DFT results

Tl4ThTe4 [C2/m], I on Te's site
functional: a hydrogen-like model (on r2SCAN's band mass)
remark: a hydrogen-like estimate
depth of the impurity donor level below the bottom of the conduction band: 0.01 eV
min(E_T − E_V, E_C − E_T) for the deepest defect level: 0.01 eV